DFT results

The etch step (*Ge)Ge(OH)3 + H2O(g) + NH3(g) → *GeH + Ge(OH)4(g) + NH3(g) (H2O breaking the last Ge-Ge back bond, with NH3 as the proton's relay; once the site has reacted with 2 H2O) on Ge(111), with one H on each top Ge atom (1.25 nm² cell) was studied in transition-state theory on rev-vdW-DF2//r2SCAN+rVV10 (remark: r2SCAN+rVV10 missed its lab check on barriers), where its base-10 logarithm of the first-order rate constant in s⁻¹ for reaction of the adsorbed reactant at 25 °C equals -4.5, its base-10 logarithm of the first-order rate constant in s⁻¹ for reaction of the adsorbed reactant at 250 °C equals 2.3 and its base-10 logarithm of the first-order rate constant in s⁻¹ for reaction of the adsorbed reactant at 600 °C equals 5.8.
The reaction AlMe2(OiPr) → AlMe(OiPr)* + Me* (dissociative adsorption) on bare a-InGaZnO4 (in-plane supercell area of 1.16 nm²) was studied in transition-state theory on RPBE//r2SCAN+rVV10 (remark: r2SCAN+rVV10 missed its lab check on barriers; a lower path may exist; one patch of a glass that a learned potential made), where its log10 of the first-order rate constant in s⁻¹ for barrier crossing from the adsorbed state at 100 °C equals -0.7, its log10 of the first-order rate constant in s⁻¹ for barrier crossing from the adsorbed state at 200 °C equals 1.9, its log10 of the first-order rate constant in s⁻¹ for barrier crossing from the adsorbed state at 300 °C equals 3.7 and its log10 of the first-order rate constant in s⁻¹ for barrier crossing from the adsorbed state at 400 °C equals 4.9.
The reaction O-InMe(dmp)* + H2O → O-In(OH)(dmp)* + CH4 (co-reactant's ligand exchange; following O-H* + InMe2(dmp) → O-InMe(dmp)* + CH4; the grafted In is bonded to one O and one OH of the surface; dmp = 3-dimethylaminopropyl) on hydroxylated wurtzite ZnO(0001), OH_br density = 5.6 nm⁻² (br = bridging) (A = 1.08 nm² per surface cell) was studied in transition-state theory on r2SCAN+rVV10 (remark: this method missed its lab check on barriers; a higher saddle may lie on the way; other bonds change too; the polar slab has an unscreened field; the reference surface relaxed to a lower form), where its log₁₀ of the first-order rate constant for reaction from the adsorbed state, in s⁻¹, at 400 °C equals 3.2.
Within transition-state theory on r2SCAN+rVV10, the reaction O-H* + SiCl4 + pyridine → O-SiCl3* + pyridine·HCl (first ligand exchange) on α-cristobalite SiO2(101) with a single-silanol surface concentration of 4.9 × 10¹⁴ cm⁻² (in-plane supercell area of 1.63 nm²) (remark: this method missed its lab check on barriers) is found to have a log10 of the first-order rate constant in s⁻¹ for barrier crossing from the adsorbed state at 100 °C of 3.4, a log10 of the first-order rate constant in s⁻¹ for barrier crossing from the adsorbed state at 200 °C of 5.1, a log10 of the first-order rate constant in s⁻¹ for barrier crossing from the adsorbed state at 300 °C of 6.3 and a log10 of the first-order rate constant in s⁻¹ for barrier crossing from the adsorbed state at 400 °C of 7.1.
Within transition-state theory on r2SCAN+rVV10, the reaction WF6 → WF5* + F* (dissociative adsorption) on bare MgO(100) surface (A = 1.41 nm² per surface cell) (remark: this method missed its lab check on barriers) is found to have a log₁₀ of the first-order rate constant for reaction from the adsorbed state, in s⁻¹, at 100 °C of -5.1, a log₁₀ of the first-order rate constant for reaction from the adsorbed state, in s⁻¹, at 200 °C of -1.2, a log₁₀ of the first-order rate constant for reaction from the adsorbed state, in s⁻¹, at 300 °C of 1.4 and a log₁₀ of the first-order rate constant for reaction from the adsorbed state, in s⁻¹, at 400 °C of 3.2.
Within transition-state theory on ωB97M-V//r2SCAN+rVV10, the reaction GaCl3(g) → GaCl2* + Cl* (dissociative adsorption; GaCl2 goes to the N atom and Cl to the Al atom) at two top atoms that face each other across a trough (bare Al and bare N) on clean AlN(10-10) (1.23 nm² cell) (remark: r2SCAN+rVV10 missed its lab check on barriers; other bonds change too) is found to have a log₁₀ of the first-order rate constant for reaction from the adsorbed state, in s⁻¹, at 1100 °C of 12.1, a log₁₀ of the first-order rate constant for reaction from the adsorbed state, in s⁻¹, at 1350 °C of 12.2 and a log₁₀ of the first-order rate constant for reaction from the adsorbed state, in s⁻¹, at 1600 °C of 12.3.
Within transition-state theory on r2SCAN+rVV10, the ligand transfer F* + SnCl4 → Cl* + SnFCl3, which hands Cl to a top In atom (originally bonded to 3 O and 3 F) on fluorinated In2O3(111) surface of the bixbyite phase at a F coverage of 3.4 nm⁻² (surface area of 1.78 nm² per cell) (remark: this method missed its lab check on barriers; a higher saddle may lie on the way; the barrier may be largely the molecule's release from another site; the products lie above the transition state; the reagent may bind far more strongly at the surface's O) is found to have a log10 of the first-order rate constant in s⁻¹ for reaction of the adsorbed reactant at 150 °C of -2.7, a log10 of the first-order rate constant in s⁻¹ for reaction of the adsorbed reactant at 250 °C of 0.4 and a log10 of the first-order rate constant in s⁻¹ for reaction of the adsorbed reactant at 350 °C of 2.5.
Within transition-state theory on r2SCAN+rVV10, the etch step (*N)2(*NH)Si(NH2) + HF(g) + HF(g) → (*N)(*NH)SiF(NH2) + *NH + HF(g) (HF breaking the Si-N back bond (to *N), with a second HF as the proton's relay) on amorphous Si3N4 with 4.3 NH2 and 4.3 NH per nm² (at the Si that starts bonded to N at 1.71, N at 1.71, N at 1.81 and N at 1.85 Å, whose 1.81 Å bond breaks, 1.16 nm² cell) (remark: this method missed its lab check on barriers; a higher saddle may lie on the way; a proton is already shared or passed in the adsorbed state; its edge-sharing tetrahedra may be unusually reactive; one patch of a glass that a learned potential made; one site of one small amorphous model; the surface is metastable, as it has a lower form) is found to have a base-10 logarithm of the first-order rate constant in s⁻¹ for reaction of the adsorbed reactant at 25 °C of -15.6, a base-10 logarithm of the first-order rate constant in s⁻¹ for reaction of the adsorbed reactant at 250 °C of -3.5 and a base-10 logarithm of the first-order rate constant in s⁻¹ for reaction of the adsorbed reactant at 600 °C of 2.9.
The reaction PH3(g) → PH2* + H* (dissociative adsorption) at the two atoms of one dimer (bare Si and bare Si) on bare Si(001)-2×1 surface with one C atom buried just below the reaction site (A = 2.36 nm² per surface cell) was studied in transition-state theory on HSE06-D3(BJ)//r2SCAN+rVV10 (remark: r2SCAN+rVV10 missed its lab check on barriers; the adsorbed state is at another site), where its log₁₀ of the first-order rate constant for reaction from the adsorbed state, in s⁻¹, at 400 °C equals 7.5.
Within transition-state theory on rev-vdW-DF2//r2SCAN+rVV10, the reaction O-H* + Si2Cl6 → O-Si(SiCl3)Cl2* + HCl (first ligand exchange; SiCl3 = trichlorosilyl) on OH-terminated amorphous Al2O3 (7.2 OH/nm²) (A = 1.11 nm² per surface cell) (remark: r2SCAN+rVV10 missed its lab check on barriers; a higher saddle may lie on the way; one patch of a glass that a learned potential made; other bonds change too) is found to have a log₁₀ of the first-order rate constant for reaction from the adsorbed state, in s⁻¹, at 100 °C of 11.5, a log₁₀ of the first-order rate constant for reaction from the adsorbed state, in s⁻¹, at 200 °C of 11.8, a log₁₀ of the first-order rate constant for reaction from the adsorbed state, in s⁻¹, at 300 °C of 11.9 and a log₁₀ of the first-order rate constant for reaction from the adsorbed state, in s⁻¹, at 400 °C of 12.0.
The reaction Si-H* + SbCl3 → Si-SbCl2* + HCl (ligand exchange on a hydrogen-ended surface) on H-passivated Si(100)-(2×1), each dimer atom bonded to one H (A = 1.18 nm² per surface cell) was studied in transition-state theory on rev-vdW-DF2//r2SCAN+rVV10 (remark: not checked against measurements; a lower path may exist), where its log₁₀ of the first-order rate constant for reaction from the adsorbed state, in s⁻¹, at 300 °C equals -1.2 and its log₁₀ of the first-order rate constant for reaction from the adsorbed state, in s⁻¹, at 400 °C equals 1.0.
Within transition-state theory on r2SCAN+rVV10, the reaction OMe* → O* + CH3* (ligand's decomposition on a metal; following MeOH → OMe* + H) on Pt(111) clean surface (A = 1.07 nm² per surface cell) (remark: not checked against measurements; its electronic state is in doubt) is found to have a log10 of k in 1/s for the activated step at a temperature of 100 °C of -5.9, a log10 of k in 1/s for the activated step at a temperature of 200 °C of -1.9, a log10 of k in 1/s for the activated step at a temperature of 300 °C of 0.7 and a log10 of k in 1/s for the activated step at a temperature of 400 °C of 2.6.
Within transition-state theory on r2SCAN+rVV10, the reaction SiHCl* → SiCl* + H* (decomposition of an adsorbed fragment; the group's H moves to a surface Ge atom that is bonded to its site) bridging neighbouring atoms of two dimers in one row (Si and Si) on otherwise clean Si0.5Ge0.5(001)-2×1, strained to the lattice of Si (−2.0%) (2.36 nm² cell) (remark: this method missed its lab check on barriers; one random arrangement of the alloy; the reference surface relaxed to a lower form) is found to have a log10 of k in 1/s for the activated step at a temperature of 400 °C of 6.4, a log10 of k in 1/s for the activated step at a temperature of 600 °C of 7.9, a log10 of k in 1/s for the activated step at a temperature of 800 °C of 9.0 and a log10 of k in 1/s for the activated step at a temperature of 1000 °C of 9.7.
The reaction O-H* + AlMe3 → O-AlMe2* + CH4 (first ligand exchange) on La2O3 (0001) (hexagonal, hydroxylated, 10.0 OH/nm²) (A = 1.20 nm² per surface cell) was studied in transition-state theory on r2SCAN+rVV10 (remark: this method missed its lab check on barriers), where its log₁₀ of the first-order rate constant for reaction from the adsorbed state, in s⁻¹, at 100 °C equals 3.3, its log₁₀ of the first-order rate constant for reaction from the adsorbed state, in s⁻¹, at 200 °C equals 5.2, its log₁₀ of the first-order rate constant for reaction from the adsorbed state, in s⁻¹, at 300 °C equals 6.5 and its log₁₀ of the first-order rate constant for reaction from the adsorbed state, in s⁻¹, at 400 °C equals 7.3.
Within transition-state theory on ωB97M-V//r2SCAN+rVV10, the etch step *Y + *OH + HF(g) + H2O(g) → *Y-F + H2O(g) + H2O(g) (HF turning OH into H2O, with H2O as the proton's relay) on hydroxylated bixbyite Y2O3(111), with 3.1 bridging OH per nm² (1.94 nm² cell) (remark: not checked against measurements; a lower path may exist; the products lie above the transition state) is found to have a log10 of the first-order rate constant in s⁻¹ for reaction of the adsorbed reactant at 25 °C of 6.6, a log10 of the first-order rate constant in s⁻¹ for reaction of the adsorbed reactant at 250 °C of 9.2 and a log10 of the first-order rate constant in s⁻¹ for reaction of the adsorbed reactant at 600 °C of 10.6.
Within transition-state theory on r2SCAN+rVV10, the reaction NMe2* → NMe* + CH3* (ligand's decomposition on a metal; following HNMe2 → NMe2* + H) on W(110) clean surface (A = 1.13 nm² per surface cell) (remark: not checked against measurements) is found to have a log10 of k in 1/s for the activated step at a temperature of 100 °C of -3.7, a log10 of k in 1/s for the activated step at a temperature of 200 °C of -0.1, a log10 of k in 1/s for the activated step at a temperature of 300 °C of 2.3 and a log10 of k in 1/s for the activated step at a temperature of 400 °C of 4.0.
The reaction O-H* + NiCp2 → O-Ni(C5H5)* + CpH (first ligand exchange) on hydroxylated (-111) surface of monoclinic HfO2, bearing 2.3 terminal and 2.3 bridging OH groups per square nanometre (A = 1.31 nm² per surface cell) was studied in transition-state theory on rev-vdW-DF2//r2SCAN+rVV10 (remark: r2SCAN+rVV10 missed its lab check on barriers; a higher saddle may lie on the way; a spin crossing wasn't calculated; the saddle may be that of another motion), where its log₁₀ of the first-order rate constant for crossing the barrier from an intermediate, in s⁻¹, at 100 °C equals 1.3, its log₁₀ of the first-order rate constant for crossing the barrier from an intermediate, in s⁻¹, at 200 °C equals 4.0, its log₁₀ of the first-order rate constant for crossing the barrier from an intermediate, in s⁻¹, at 300 °C equals 5.7 and its log₁₀ of the first-order rate constant for crossing the barrier from an intermediate, in s⁻¹, at 400 °C equals 6.9.
The reaction C2H5* → H* + C2H4(g) (β-hydride elimination; the group's β H atom goes to a surface Sb atom that is three or more bonds from its site) at two bonded surface atoms (In-C2H5 and bare Sb) on otherwise clean InSb(110) (1.80 nm² cell) was studied in transition-state theory on HSE06-D3(BJ)//r2SCAN+rVV10 (remark: not checked against measurements; the products lie above the transition state), where its log₁₀ of the first-order rate constant for crossing the barrier from the start of the path, in s⁻¹, at 300 °C equals -0.5, its log₁₀ of the first-order rate constant for crossing the barrier from the start of the path, in s⁻¹, at 400 °C equals 1.4 and its log₁₀ of the first-order rate constant for crossing the barrier from the start of the path, in s⁻¹, at 500 °C equals 2.9.
Within transition-state theory on rev-vdW-DF2//r2SCAN+rVV10, the reaction C2H5* + H* → C2H6(g) (recombinative desorption) at two bonded surface atoms (In-C2H5 and N-H) on otherwise clean InN(10-10) (1.61 nm² cell) (remark: r2SCAN+rVV10 missed its lab check on barriers) is found to have a log10 of k in 1/s for the activated step at a temperature of 400 °C of -3.1, a log10 of k in 1/s for the activated step at a temperature of 550 °C of -0.1 and a log10 of k in 1/s for the activated step at a temperature of 700 °C of 2.0.
Within transition-state theory on HSE06-D3(BJ)//r2SCAN+rVV10, the reaction H* + H* → H2(g) (recombinative desorption) at two top atoms that face each other across a trough (Ga-H and Sb-H) on otherwise clean GaSb(110) (1.58 nm² cell) (remark: r2SCAN+rVV10 missed its lab check on barriers) is found to have a log10 of k in 1/s for the activated step at a temperature of 400 °C of 8.0, a log10 of k in 1/s for the activated step at a temperature of 550 °C of 8.9 and a log10 of k in 1/s for the activated step at a temperature of 700 °C of 9.5.
The reaction O-H* + TiCl4 → O-TiCl3* + HCl (first ligand exchange) on hydroxylated monoclinic ZrO2(-111) surface bearing 2.3 terminal OH, 2.3 bridging OH and 2.3 H2O per nm² (in-plane supercell area of 1.33 nm²) was studied in transition-state theory on r2SCAN+rVV10 (remark: this method missed its lab check on barriers; a lower path may exist; other bonds change too), where its log10 of the first-order rate constant in s⁻¹ for barrier crossing from the adsorbed state at 100 °C equals 0.2, its log10 of the first-order rate constant in s⁻¹ for barrier crossing from the adsorbed state at 200 °C equals 2.8, its log10 of the first-order rate constant in s⁻¹ for barrier crossing from the adsorbed state at 300 °C equals 4.5 and its log10 of the first-order rate constant in s⁻¹ for barrier crossing from the adsorbed state at 400 °C equals 5.7.
The etch step *NiCl + *Cl → NiCl2(g) (the Ni is an adatom, and takes Cl from the terrace) on Ni(111) bearing 1.2 terrace Cl per nm² (surface area of 0.83 nm² per cell) was studied in transition-state theory on r2SCAN+rVV10 (remark: not checked against measurements; a higher saddle may lie on the way; the products lie above the transition state), where its log10 of the rate constant of the barrier-crossing step at 25 °C, with k in s⁻¹ equals 9.8, its log10 of the rate constant of the barrier-crossing step at 250 °C, with k in s⁻¹ equals 11.1 and its log10 of the rate constant of the barrier-crossing step at 600 °C, with k in s⁻¹ equals 11.8.
The reaction Ga(C2H5)3(g) → Ga(C2H5)2* + C2H5* (dissociative adsorption) at the two atoms of one dimer (bare As and bare As) on clean AlAs(001) with the c(4×4)β reconstruction (dimer located midway along its block, lateral cell area 1.28 nm²) was studied in transition-state theory on HSE06-D3(BJ)//r2SCAN+rVV10 (remark: r2SCAN+rVV10 missed its lab check on barriers), where its log₁₀ of the first-order rate constant for reaction from the adsorbed state, in s⁻¹, at 400 °C equals 2.9, its log₁₀ of the first-order rate constant for reaction from the adsorbed state, in s⁻¹, at 550 °C equals 4.7 and its log₁₀ of the first-order rate constant for reaction from the adsorbed state, in s⁻¹, at 700 °C equals 5.9.
The reaction CH3* + H* → CH4(g) (recombinative desorption) at two bonded surface atoms (Ga-CH3 and As-H) on otherwise clean GaAs(110) under −3.0% in-plane strain (A = 1.27 nm² per surface cell) was studied in transition-state theory on HSE06-D3(BJ)//r2SCAN+rVV10 (remark: r2SCAN+rVV10 missed its lab check on barriers; a higher saddle may lie on the way), where its log10 of k in 1/s for the activated step at a temperature of 400 °C equals 1.6, its log10 of k in 1/s for the activated step at a temperature of 550 °C equals 3.6 and its log10 of k in 1/s for the activated step at a temperature of 700 °C equals 5.1.